First-principles data

Q: What does MACE-MPA-0 (machine-learned potential) give for TiRuO4 (P21/c) (+2% biaxial strain in the (010) plane)?
A: The energy relative to the unstrained cell is 9.525 meV/atom and the mean in-plane stress, positive in tension is 7.455 GPa.

Task: estimate the DFT (PBEsol) result for CuPt-ordered GaAlAs2 (R3m).
Answer: volume 23 Å³/atom

Q: What does DFT (LDA) give for rhombohedral PbSiSb2 (R3m, rhombohedral) (at 4 GPa)?
A: The mean Fermi velocity is 9.246 10⁵ m/s.

Q: What does DFT (PBE) give for KSn2 (Fd-3m)?
A: The volume is 33 Å³/atom.